DFT results

[DFT (r2SCAN)] hexagonal RuSn5Pb3 in P-62m, #189: calculated energy band gap = 0.00 eV
[DFT (PBEsol)] GdCu2In, film with its surfaces parallel to the (110) planes, t ≈ 9 Å, outermost Gd atoms replaced with Ti: calculated energy band gap = 0.00 eV
[hybrid DFT (HSE06)] Cs2CaClI3 in Immm, (010) surface, 12.1 Å film: calculated energy band gap = 4.81 eV
[DFT (r2SCAN)] orthorhombic Pb4SnSe2Te3(010) surface in Imm2, #44, 12.6 Å slab (remark: doubtful: the k-points may have missed a band edge, or a crossing of bands): calculated energy band gap = 1.21 eV
[DFT (r2SCAN)] tetragonal RaAgPoF(100) surface in P4/nmm, #129, 4.7 Å slab: calculated energy band gap = 0.99 eV
[hybrid DFT (HSE06)] tetragonal Ca4PbO5 in I4, #79: calculated energy band gap = 3.47 eV
[vdW-DF-cx] trigonal Na2H6PtO6 in P-3, #147, isolated sheet, 2-layer: calculated energy band gap = 2.78 eV
[DFT (LDA)] monoclinic Hf3ZrC2N2(010) surface in C2/m, #12, 8.1 Å slab: calculated energy band gap = 0.00 eV